DFT results

Calculations on Ti substituting for In next to an O monovacancy in bixbyite In2O3 (In site with 6 O ligands, mean bond length 2.19 Å, net spin moment 1 μB when the charge is +2 and 0 μB when it is +1, metastable geometry at charge +1) with HSE06 (remark: a lower state was found; one charge is never the lowest (negative U); the pair isn't bound at some charges; from an extrapolated curve; such values missed their lab check) yield a relaxation energy (charge +1, from the geometry of charge +2) of 0.56 eV and a Huang Rhys factor (charge +1, from the geometry of charge +2) of 30.
With harmonic transition-state theory on r²SCAN+rVV10//rev-vdW-DF2, we obtain for the reaction N2O* → NO* + N* on Mo(110) precovered with 10.7 O per nm² (1.12 nm² cell) (remark: the same calculation in rev-vdW-DF2 missed its lab check on clean surfaces' barriers; the layer rearranges into a higher form than its reference, and a lower one may exist; the layer has a lower arrangement that the search missed; the barrier may be far too high, as the path may not begin at the reactant's lowest pose; the barrier may be far too high, as the top wasn't joined to the reactant; no saddle, as the path falls straight to the products) a log10 of the backward rate constant in s⁻¹ (300 °C, per site at unit coverages) of -15.4.
With r2SCAN, we obtain for an O atom (bonded to 3 In; 3.60 Å from the defect) at an O vacancy (charge +2; the missing O was bonded to 2 In and 1 Ga; nearest metals Ga at 2.1 Å, In at 2.4 Å, In at 2.4 Å, Zn at 2.9 Å and In at 3.5 Å) in amorphous oxide with a metal composition of In:Ga:Zn = 10:1:1 (remark: such values missed their lab check; a learned potential made the glass) a quadrupole coupling C_Q of ¹⁷O of 2.57 MHz and a field-gradient asymmetry η of 0.53.
With r2SCAN, we obtain for Ga substituting for Si in NbSi2 (#180) (element-rich limits at μi = μi(pure element) or where a vacancy formation energy reaches zero, other compounds neglected) (remark: not checked against measurements) a solution energy (Nb-rich, Ga from bulk Ga) of -0.44 eV and a solution energy (Si-rich, Ga from bulk Ga) of 0.36 eV.
Calculations on CH3CH2OH* → CH2CH2OH* + H* on Ru(0001) precovered with 9.8 O/nm² (periodic surface cell of 1.02 square nanometres) with rev-vdW-DF2 (remark: this method missed its lab check on clean surfaces' barriers; any barrier to entering the layer is left out) yield an energy of the transition state relative to the gas-phase reactant of -0.22 eV.
With HSE06, we obtain for Al at a substitutional site next to O at a substitutional site in diamond (C) (spin-1/2 center with charge -2 and roughly C1 symmetry) a net spin on all the Al atoms of 0.01 electrons, a net spin on all the C atoms of 0.88 electrons and a net spin on all the O atoms of 0.12 electrons.
Calculations on Zr substituting for Al next to Zr substituting for Al in α-Al2O3 (charge -1, spin 1/2, about Ci symmetry, nucleus: O with 3 Al at 1.82 to 2.11 Å and 1 Zr at 2.15 Å, 2.15 Å from the atom with the most spin, mean of 2 alike) with DD-PBE0 on HSE06 geometries yield an isotropic ¹⁷O hyperfine coupling a of -2.86 MHz, an axial ¹⁷O hyperfine coupling b (A∥ = a + 2b) of -3.95 MHz, a quadrupole coupling eQVzz/h of ¹⁷O of 2.86 MHz and a net spin on the atom (in its Voronoi cell) of 0.045 electrons.
Calculations on a metal with a share of the trapped electrons at an O vacancy (charge 0) in amorphous oxide with a metal composition of In:Ga:Zn = 1:3:6 with LAK on r²SCAN geometries (remark: such values missed their lab check; a learned potential made the glass; some sites may ionize in a larger cell; some sites include a lasting rearrangement of the glass) yield a size of the quadrupole coupling C_Q of ⁷¹Ga (highest of 31 sites where that is Ga) of 56.4 MHz and a scatter (1σ) of the size of the quadrupole coupling C_Q of ⁷¹Ga (over 31 sites where that is Ga) of 9.4 MHz.
With r²SCAN+rVV10, we obtain for CoCp(CO)2 adsorbed on Si(111), with one Cl on each top Si atom (non-dissociative adsorption, θ = 0.87 nm⁻²) a net Bader charge on the adsorbate of 0.01 e and a vacuum level shift on adsorption of -0.35 eV.
With rev-vdW-DF2, we obtain for solid Hf(iPr-amd)2Cl2 (molecular solid in P21/c, primitive cell of 8 formula units, assumed to pack like the corresponding zirconium compound) (remark: this method missed its lab check on differences between like compounds; this functional's sublimation energies depend on the pseudopotentials) a static sublimation energy (no vibrations) of 140.1 kJ/mol, a sublimation enthalpy at 298 K (estimated as the static energy minus 2RT) of 135.2 kJ/mol, an energy to separate the crystal into unrelaxed molecules of 154.4 kJ/mol and an energy change of a free molecule on relaxing from its shape in the crystal of -14.3 kJ/mol.
With r²SCAN-D4//ωB97X-D3(BJ), we obtain for the gas-phase silylation reaction RuOF4 + Si2Cl6 → RuO(SiCl3)F3 + SiCl3F (remark: not checked against measurements; a species has a lower, rearranged form) a reaction enthalpy at 298 K of -208.2 kJ/mol.
With LAK on r²SCAN geometries, we obtain for ZnSe (F-43m) with As replacing 3.12% of the Se atoms (6.9×10²⁰ cm⁻³) (regularly spaced neutral dopants, constrained to the pristine r2SCAN cell, no SO coupling) (remark: not checked against measurements) a shift of the valence band edge on doping (aligned at the host's cores) of 0.200 eV, a spectral weight kept by the valence band edge of 75 %, a share of the valence band edge on As of 13 %, a spin splitting of the valence band edge (minority minus majority) of 0.051 eV, a shift of the conduction band edge on doping (aligned at the host's cores) of 0.072 eV and a spectral weight kept by the conduction band edge of 99 %.